DFT results

With optB88-vdW on rev-vdW-DF2 geometries, we obtain for an ordered monolayer of the phosphonic acid C11H26NO3P (R-PO(OH)2 → RPO3H* + ½ H2, R = 11-aminoundecyl) on clean Rh(111) (4.02 molecules/nm², 1 per cell) (remark: this kind of calculation missed its lab check; such changes were mostly too negative; noisy by about 0.05 eV) a WF shift vs. uncoated substrate of -2.03 eV. With optB88-vdW on rev-vdW-DF2 geometries, we obtain for an ordered monolayer of the phosphonic acid C6H7O3P (R-PO(OH)2 → RPO3H* + ½ H2, R = phenyl) on clean Al(111) (3.63 molecules/nm², 1 per cell) (remark: this kind of calculation missed its lab check; such changes were mostly too negative; noisy by about 0.05 eV; a thicker slab binds a little more weakly) a WF shift vs. uncoated substrate of -1.73 eV.